Simulation summary

formula  symmetry  theory  remark  result
HfTi3Fe4Sb4  Pm  r2SCAN  -  bulk modulus B 103 GPa
CdZn<sub>4</sub>Si<sub>2</sub>O<sub>8</sub>(O<sub>2</sub>)  C222<sub>1</sub>, no. 20  r2SCAN  -  atomic volume 12.9 Å³ per atom
Fm-3m Li2S(111) on I-42d CaGeN2(110)  -  r2SCAN+rVV10 with HSE06 band edges  -  barrier height for holes going from Li<sub>2</sub>S to CaGeN<sub>2</sub> -0.222 eV; barrier height for electrons going from CaGeN<sub>2</sub> to Li<sub>2</sub>S 0.0930 eV
InAs0.5P0.5/In0.25Al0.75As on InP(001)  -  HSE06 + SOC  -  barrier height for electrons going from InAs<sub>0.5</sub>P<sub>0.5</sub> to In<sub>0.25</sub>Al<sub>0.75</sub>As 0.749 eV; barrier height for holes going from InAs<sub>0.5</sub>P<sub>0.5</sub> to In<sub>0.25</sub>Al<sub>0.75</sub>As 0.170 eV; theoretical energy gap of InAs<sub>0.5</sub>P<sub>0.5</sub> 0.834 eV; theoretical energy gap of In<sub>0.25</sub>Al<sub>0.75</sub>As 1.75 eV
film of cubic CaF<sub>2</sub>(110) on trigonal SiO<sub>2</sub>(10-10)  -  r2SCAN+rVV10 with HSE06 band edges  -  barrier height for holes going from CaF<sub>2</sub> to SiO<sub>2</sub> -1.92 eV; barrier height for electrons going from SiO<sub>2</sub> to CaF<sub>2</sub> -0.295 eV
film of cubic RbCaF<sub>3</sub>(100) on defect chalcopyrite ZnIn<sub>2</sub>Te<sub>4</sub>(100)  -  r2SCAN+rVV10 with HSE06 band edges  -  barrier height for holes going from RbCaF<sub>3</sub> to ZnIn<sub>2</sub>Te<sub>4</sub> -2.54 eV; barrier height for electrons going from ZnIn<sub>2</sub>Te<sub>4</sub> to RbCaF<sub>3</sub> 4.73 eV
film of orthorhombic Sr<sub>2</sub>Sn(001) on cubic GaP(100)  -  r2SCAN+rVV10 with HSE06 band edges  -  barrier height for holes going from Sr<sub>2</sub>Sn to GaP 1.02 eV; barrier height for electrons going from GaP to Sr<sub>2</sub>Sn -0.666 eV
cubic Ge(110)/orthorhombic ScAlN<sub>2</sub>(010) [wurtzite (10-10)] interface, coincidence cell 2  -  r2SCAN+rVV10  -  ideal work of separation (W<sub>sep</sub>) 1.67 J/m2; shortest nearest-neighbour distance across the interface 1.93 Å; interfacial dipole 2.08 eV
Fm-3m SrSe(100) on Pa-3 MgTe2(100)  -  r2SCAN+rVV10  -  ideal work of separation (W<sub>sep</sub>) 0.331 J/m2; shortest nearest-neighbour distance across the interface 3.10 Å; interfacial dipole -0.626 eV
ScHfIrZn  F-43m  r2SCAN  -  bulk modulus B 150 GPa
TaPtBe  Pnma  r2SCAN  -  rigidity modulus 99 GPa; Young's modulus 261 GPa
P4/mmm FeNi(001) on Pnma SrSnO3(010)  -  r2SCAN+rVV10  this method failed a lab check: work of separation  ideal work of separation (W<sub>sep</sub>) 2.59 J/m2
Li2ZnBe3B2O8  P-4  r2SCAN  -  epitaxial strain on germanium (001) at the optimal symmetry-conserving lattice match 2.1 %; ε<sub>misfit</sub> for the best simple lattice match to Ge(001) without symmetry breaking 2.1 %; misfit strain for the best simple lattice match to Ge(001) 2.1 %
fcc Cu(110)/rhombohedral B<sub>6</sub>P(10-11) interface  -  r2SCAN+rVV10  this method failed a lab check: work of separation  ideal work of separation (W<sub>sep</sub>) 2.77 J/m2
NaSc26Bi13  I4/mmm  r2SCAN+rVV10  the magnetic order is undecided  magnetization M 0.25 Bohr magnetons per atom
Ir(111) on CuAlO2(01−12) (delafossite structure)  -  r2SCAN+rVV10  -  interface spacing 2.04 Å